Formula & Case & Method & Remark & Result \\
\hline
bare W(110) slab & reaction Mo(MeCp)(CO)2(NO) → O* + C8H7MoNO2* (Mo(MeCp)(CO)2(NO) = dicarbonyl(methylcyclopentadienyl)(nitrosyl)molybdenum) at a full inhibitor layer of aniline (bound by aniline → C6H6N* + ½ H2; 2.7 per nm²), 1.48 nm² slab cell, gas phase at 10 Pa & transition-state theory on r2SCAN+rVV10 & not checked against measurements; from a constrained structure, not a true saddle; the top is only an upper limit; the top may be a constrained point on the way into the layer; with estimated vibrations & log10(ν / s⁻¹) of the reaction out of the adsorbed state at 250 °C 8.9 \\
bare Cu(111) slab & reaction Ru(chd)(CO)3 → Ru(CO)3* + chd* (Ru(chd)(CO)3 = tricarbonyl(1,3-cyclohexadiene)ruthenium) at a full inhibitor layer of pyridine (bound by pyridine → C5H4N* + ½ H2; 4.7 per nm²), 1.48 nm² slab cell, gas phase at 10 Pa & transition-state theory on r2SCAN+rVV10 & not checked against measurements; a surface atom is drawn up, over an unknown barrier; from a constrained structure, not a true saddle; with estimated vibrations & log10(ν / s⁻¹) of the reaction out of the adsorbed state at 250 °C 14.1; common logarithm of the forward reaction rate coefficient (per second, from the adsorbed state) at 250 °C -20.9 \\